First-principles data

Task: estimate the r2SCAN result for marcasite RuP₂.
Answer: longest distance from Ru to its first shell of neighbours 2.372 Å

Q: What does PBE give for RuNiGe2 (P21) (+1% biaxial strain in the (010) plane)?
A: The longest distance from Ru to its first shell of neighbours is 3.040 Å and the strain normal to the (010) plane is -1.060 %.

Task: estimate the r2SCAN result for Mo₂RuCuAl₈ (Pmm2) (-1% biaxial strain parallel to (001)).
Answer: longest distance from Ru to its first shell of neighbours 2.754 Å and strain normal to the (001) plane 0.373 %

Q: What does r2SCAN give for Ti₃TaNb₄Ru₈ (P4mm) (P = 16 GPa) (remark: doubtful)?
A: The longest distance from Ru to its first shell of neighbours is 3.322 Å.

Q: What does PBEsol give for RuCoNi₂Al₅ (Pmm2)?
A: The longest distance from Ru to its first shell of neighbours is 2.898 Å.

Q: What does PBE give for marcasite-type RuAs₂ (+3% biaxial strain parallel to (001))?
A: The longest distance from Ru to its first shell of neighbours is 2.539 Å and the strain normal to the (001) plane is -1.405 %.

Task: estimate the rVV10 result for ordered RuCl₁.₅Br₁.₅ (Amm2) (+0.8% biaxial strain parallel to (001)).
Answer: longest distance from Ru to its first shell of neighbours 2.523 Å and strain normal to the (001) plane -0.545 %

Task: estimate the PBEsol result for RuCo2NiSi8 (Cm) (+2% uniaxial strain along [001]).
Answer: longest distance from Ru to its first shell of neighbours 2.452 Å and mean transverse strain -0.699 %

Task: estimate the PBEsol result for RuSbS (P2₁/c) (ε_[010] = +0.75%, uniaxial).
Answer: longest distance from Ru to its first shell of neighbours 2.775 Å and mean transverse strain -0.164 %

Task: estimate the r2SCAN result for RuV₂WO₁₀ (Pmn2₁).
Answer: longest distance from Ru to its first shell of neighbours 1.834 Å

Task: estimate the PBE result for Ru₂NiAl₃ (Pmmm) (ε_[100] = +1.5%, uniaxial).
Answer: longest distance from Ru to its first shell of neighbours 3.079 Å and mean transverse strain -0.415 %

Q: What does PBEsol give for RuTiS4 (Cmmm) (at 5 GPa)?
A: The longest distance from Ru to its first shell of neighbours is 2.311 Å and the change in volume is -3.835 %.